* Nb$_2$Pt$_3$S$_6$Se$_4$ (P3m1): DFT-LDA near-Fermi-level density of states (DOS, window half-width ≈ 0.4 eV) 0.315 states/eV per atom
* Pb$_4$V$_3$O$_{10}$ (I4/mmm): mBEEF near-Fermi-level density of states (DOS, window half-width ≈ 0.4 eV) 0.325 states/eV per atom, degree of spin polarisation around E$_F$ 99.26 %, maximum site-projected spin moment 1.151 Bohr magnetons
* cadmium nitride (C2/m), in the unit cell of Ca$_3$N$_2$: r²SCAN near-Fermi-level density of states (DOS, window half-width ≈ 0.4 eV) 0.206 states/eV per atom
* Fe$_4$Co$_8$In$_3$Ga (Pm$\bar{3}$m): r²SCAN near-Fermi-level density of states (DOS, window half-width ≈ 0.4 eV) 0.620 states/eV per atom, degree of spin polarisation around E$_F$ -40.31 %, maximum site-projected spin moment 3.081 Bohr magnetons
* Zr$_3$TaMn$_8$ (R3m), ferromagnetically ordered: GGA-PBEsol near-Fermi-level density of states (DOS, window half-width ≈ 0.4 eV) 1.279 states/eV per atom, degree of spin polarisation around E$_F$ 19.31 %, maximum site-projected spin moment 0.843 Bohr magnetons
* HfZrTi$_2$Pd$_2$ (I4/mmm), 100% unlike-species pairs, I4/mmm ordering: BEEF-vdW near-Fermi-level density of states (DOS, window half-width ≈ 0.4 eV) 0.789 states/eV per atom
* Ca$_2$CrAs$_3$ (P$\bar{1}$): AM05 near-Fermi-level density of states (DOS, window half-width ≈ 0.4 eV) 0.500 states/eV per atom
* Sc$_6$IrCo$_5$ (Cmmm), uniaxial strain ε = +1.5% along [001]: r²SCAN near-Fermi-level density of states (DOS, window half-width ≈ 0.4 eV) 0.491 states/eV per atom, degree of spin polarisation around E$_F$ -13.80 %, maximum site-projected spin moment 1.170 Bohr magnetons
* Ni$_2$In (Pnma), uniaxial strain ε = +1.5% along [001]: GGA-PBEsol near-Fermi-level density of states (DOS, window half-width ≈ 0.4 eV) 0.784 states/eV per atom, strain-induced change in total energy 1.391 meV/atom, uniaxial stress σ (positive in tension) 2.215 GPa
* Cu2Al9 (P21/c), +6.75% shear strain between [010] and [100]: AM05 near-Fermi-level density of states (DOS, window half-width ≈ 0.4 eV) 0.345 states/eV per atom
* Co4FePtNi12 (P-1), -1% uniaxial strain along [100]: GGA-PBEsol near-Fermi-level density of states (DOS, window half-width ≈ 0.4 eV) 1.216 states/eV per atom, degree of spin polarisation around E$_F$ -63.34 %, maximum site-projected spin moment 2.718 Bohr magnetons, strain-induced change in total energy 1.044 meV/atom, uniaxial stress σ (positive in tension) -3.101 GPa
* Ti8PdAuZn2 (I4/mmm): r²SCAN+rVV10 near-Fermi-level density of states (DOS, window half-width ≈ 0.4 eV) 0.647 states/eV per atom
* TiIrSi (Pnma): BLYP near-Fermi-level density of states (DOS, window half-width ≈ 0.4 eV) 0.669 states/eV per atom
* SrCaPtCuAl$_4$ (C2), C2 ordering: BEEF-vdW near-Fermi-level density of states (DOS, window half-width ≈ 0.4 eV) 0.424 states/eV per atom
* Hf$_2$Zr$_2$C$_2$SeS (P$\bar{6}$m2), 37% unlike-species pairs, P$\bar{6}$m2 ordering: r²SCAN near-Fermi-level density of states (DOS, window half-width ≈ 0.4 eV) 0.207 states/eV per atom, energy relative to the P$\bar{6}$m2 ordering with 32% unlike pairs 0.779 meV/atom
* FeCuSn (Cmcm): HSE near-Fermi-level density of states (DOS, window half-width ≈ 0.4 eV) 0.247 states/eV per atom, maximum site-projected spin moment 3.076 Bohr magnetons
* Pb2Si5C5Sn2 (R3m), on the lattice of Ge2Si5C5Sn2: r²SCAN near-Fermi-level density of states (DOS, window half-width ≈ 0.4 eV) 0.219 states/eV per atom
* PtPdNiSi$_3$ (Pm): r²SCAN near-Fermi-level density of states (DOS, window half-width ≈ 0.4 eV) 0.253 states/eV per atom
* AlCrRh4Ga2 (P4/mmm), at 12 GPa: r²SCAN near-Fermi-level density of states (DOS, window half-width ≈ 0.4 eV) 0.436 states/eV per atom, maximum site-projected spin moment 3.001 Bohr magnetons
* Sr3Ga2Se6 (I4/mmm): TM near-Fermi-level density of states (DOS, window half-width ≈ 0.4 eV) 0.209 states/eV per atom
* Pt3ZnPbSb (P1): r²SCAN near-Fermi-level density of states (DOS, window half-width ≈ 0.4 eV) 0.345 states/eV per atom, energy relative to the ordered Amm2 structure -5.983 meV/atom
* PtCoNi$_2$Si$_8$ (R$\bar{3}$m), under 6 GPa pressure: r²SCAN-L near-Fermi-level density of states (DOS, window half-width ≈ 0.4 eV) 0.203 states/eV per atom
* AgPdAu$_2$In (P3m1), in the unit cell of CoPdAu$_2$In: HSE near-Fermi-level density of states (DOS, window half-width ≈ 0.4 eV) 0.276 states/eV per atom
* Mo$_3$Si$_4$C$_7$ (R3m), under 7.5 GPa pressure: v2-sregTM near-Fermi-level density of states (DOS, window half-width ≈ 0.4 eV) 0.352 states/eV per atom
* FeCo$_2$Al$_3$ (I4/mmm), 67% unlike-species pairs, I4/mmm ordering: GGA-PBEsol near-Fermi-level density of states (DOS, window half-width ≈ 0.4 eV) 0.724 states/eV per atom, energy relative to the ordered P4/mmm structure -7.251 meV/atom, G$_H$ 131.1 GPa, modulus of elasticity (Hill average) 321.2 GPa, Γ-point frequency of the computational cell's topmost phonon branch 401.8 cm-1, Voigt-Reuss-Hill Poisson ratio ν$_{VRH}$ 0.225
* Ta$_3$Cr$_7$FeAl (P3m1): AM05 near-Fermi-level density of states (DOS, window half-width ≈ 0.4 eV) 0.932 states/eV per atom
* Zn$_2$SnPbAs$_2$Sb$_2$ (P1): GGA-PBEsol near-Fermi-level density of states (DOS, window half-width ≈ 0.4 eV) 0.185 states/eV per atom, energy relative to the ordered C2 structure 11.42 meV/atom
* Sn$_2$BiTeSe$_3$ (C2): vdW-DF-C09 near-Fermi-level density of states (DOS, window half-width ≈ 0.4 eV) 0.305 states/eV per atom
* 4Hc-TaSe2 (P63mc), +4.5% shear strain between [11-20] and [0001]: r²SCAN+D3(BJ) near-Fermi-level density of states (DOS, window half-width ≈ 0.4 eV) 0.636 states/eV per atom, strain-induced change in total energy 1.659 meV/atom, shear stress τ 0.508 GPa
* Sr$_5$Mn$_5$O$_{13}$ (P4/m): GGA-PBEsol (remark: not the ground state) near-Fermi-level density of states (DOS, window half-width ≈ 0.4 eV) 0.116 states/eV per atom, degree of spin polarisation around E$_F$ 70.33 %, maximum site-projected spin moment 3.147 Bohr magnetons
* PtTeSe (P$\bar{3}$m1): rev-vdW-DF2 near-Fermi-level density of states (DOS, window half-width ≈ 0.4 eV) 0.374 states/eV per atom
* FeCoSi (Pnma), +2.4% biaxial strain in the (010) plane, other dimensions held: N12 near-Fermi-level density of states (DOS, window half-width ≈ 0.4 eV) 1.165 states/eV per atom, degree of spin polarisation around E$_F$ -35.81 %, maximum site-projected spin moment 1.673 Bohr magnetons